Simulation summary

MoSiC2(11-20) slab (P63mc), 6.2 Å film by PBEsol -> work function φ 4.81 eV
rocksalt YBi(001) slab, 15.8 Å film by PBE -> work function φ 3.96 eV
ordered PtGe0.5Si0.5, (001)-cut slab, about 11 Å thick (on the ordered crystal's own axes) by r2SCAN -> work function φ 4.64 eV
HfMoN2(11-20) slab (P-6m2), 5.5 Å film by PBEsol -> work function φ 3.61 eV
NbMo(010) slab (Cmmm), 18.2 Å film by PBEsol -> work function φ 4.59 eV
V2RuCoGe2(100) slab (Pmn21), 7.6 Å film by LDA -> work function φ 4.68 eV
Sb4As3Br3 (C2/m), nanosheet, 2 layers by optB86b-vdW -> work function φ 5.03 eV
WMoS2Te2, V substituting for Mo in a sheet, under +2.4% of biaxial strain in its plane, 25% V by optB86b-vdW -> work function φ 5.23 eV
ZrTa2Si6(001) slab (C222), 20.1 Å film by r2SCAN -> work function φ 4.11 eV
Ta2NbSi6(001) slab (C222), 6.6 Å film by r2SCAN+rVV10 -> work function φ 4.27 eV
ordered Ba0.8Sr0.2, (100)-cut slab, about 11 Å thick ({210} on the underlying cubic axes) by PBEsol -> work function φ 2.36 eV
Sc2AlAs3(001) slab (Immm), 11.5 Å film by PBEsol -> work function φ 4.27 eV
InBi(100) slab (P4/nmm), 5.0 Å film by PBE -> work function φ 4.01 eV
CaBi2(001) slab (Cmcm), 6.8 Å film by rSCAN -> work function φ 4.07 eV
AuIn2Sn2 (Fmm2), (010) surface, 7.3 Å film by PBE -> work function φ 4.24 eV
HfPtSi(010) slab (Pnma), 3.9 Å film by PBEsol -> work function φ 4.52 eV